InGaZnO4 quenched into the amorphous state at 3 K ps⁻¹, O atom (bonded to 1 In, 2 Ga and 1 Zn at 1.86 to 2.56 Å), defect-free, melt-quenched sample 3
functional: r²SCAN
remark: such values missed their lab check; a learned potential made the glass
nuclear quadrupole coupling constant C_Q of ¹⁷O: -3.21 MHz
ηQ: 0.86